Calculations on diffusion of the substitutional Cu–Al-vacancy pair along the Σ3 (111)[1-10] STGB of CsCl-type RhAl with r²SCAN (remark: not checked against measurements) yield a point-defect segregation energy from bulk RhAl (negative if exothermic) of -0.67 eV.